First-principles data

| compound | space group | case | theory | remark | result |
|---|---|---|---|---|---|
| Hf3TiBi2P2 | P3m1 | - | LDA | - | mean density of states in a window of roughly ±0.4 eV centred on E_F 0.354 states/eV per atom |
| Fe3AlGe | R-3m | - | GGA-PBEsol | - | mean density of states in a window of roughly ±0.2 eV centred on E_F 0.505 states/eV per atom; spin polarization P close to the Fermi level -30.78 %; modulus of rigidity (Hill average) 74.75 GPa; Hill-averaged Young's modulus 194.2 GPa; elastic constant C11 298.1 GPa; elastic constant C12 138.8 GPa |
| C54 TiSi2 | Fddd, No. 70 | In-for-Si substitution, 1 in 24 | HSE06 | - | mean density of states in a window of roughly ±0.4 eV centred on E_F 0.310 states/eV per atom |
| VHf2TaC4 | R-3m | - | GGA-PBEsol | - | mean density of states in a window of roughly ±0.4 eV centred on E_F 0.331 states/eV per atom |
| trigonal Pt3S2Se2Te2 | P3m1, No. 156 | N-for-S substitution (site 2 of 2), 1 in 8 | r2SCAN+D3(BJ) | - | energy of substitution 3.51 eV |
| trigonal AlCu2 | P-3m1, No. 164 | (10-10)-oriented surface, 7.1 Å film | EAM (force field) | doubtful: the cells may differ in a second way, such as a distortion that only some of them made, so their differences needn't come from the stated change | surface energy 1.35 J/m² |
| alpha′-InAg3 | - | Ni-for-Ag substitution, 4.17% Ni | HSEsol | doubtful | mean density of states in a window of roughly ±0.4 eV centred on E_F 0.275 states/eV per atom |
| tetragonal Pt3RuLa2P4 | P-4m2, No. 115 | neutral P self-interstitial, 30-atom cell | GGA-PBEsol | - | mean density of states in a window of roughly ±0.4 eV centred on E_F 0.386 states/eV per atom |
| tetragonal PdPtRhNb | I-4m2, No. 119 | neutral Rh on the Nb site, 32-atom cell, from the pure elements | HSE06 | doubtful: it includes the strain energy of another functional's geometry | ΔE_f 2.59 eV |
| monoclinic NaH4AsO5 | P21/m, No. 11 | N-for-O substitution (next to 1 As and 3 H), 5% N | LDA | doubtful: the cells may differ in a second way, such as a distortion that only some of them made, so their differences needn't come from the stated change | calculated widest band gap in the vicinity of the Fermi level 3.682 eV; calculated energy gap between occupied and unoccupied states 0.063 eV |
| PtCu3Zn | C2/m | - | rMS-RPBEl | - | mean density of states in a window of roughly ±0.2 eV centred on E_F 0.336 states/eV per atom |
| tetragonal Ga4V2Ca | I4/mmm, No. 139 | neutral Ca on the Ga site, 28-atom cell | r²SCAN | - | average displacement of first-nearest-neighbor atoms away from the defect site 0.112 angstrom; largest atomic shift in the host crystal 0.142 angstrom |